| Compound | Space group | Case | Theory | Remark | Energy released on relaxing charge state +1 from the equilibrium geometry of charge state 0 to its own [eV] | Huang–Rhys factor in charge state +1, starting from the geometry of charge state 0 | Effective harmonic phonon energy of the q = +1 potential energy curve in the +1/0 configuration coordinate diagram [meV] | Energy released on relaxing charge state 0 from the equilibrium geometry of charge state +1 to its own [eV] | Huang–Rhys factor in charge state 0, starting from the geometry of charge state +1 | Effective harmonic phonon energy of the q = 0 potential energy curve in the +1/0 configuration coordinate diagram [meV] |
|---|---|---|---|---|---|---|---|---|---|---|
| monoclinic HfO2 | P21/c | In on Hf's site next to a vacancy of O, on the O site with 3 Hf neighbours at a mean 2.08 Å, net spin 0 μB at charge +1 and 1 μB at charge 0 | HISS | one charge is never the lowest (negative U); such values missed their lab check | 1.52 | 56 | 24 | 1.47 | 54 | 23 |